First-principles data

[r2SCAN+U+rVV10 and HSE06] C10H6CuN4NiS4 (P42/mmc): highest polar longitudinal frequency = 3382 cm-1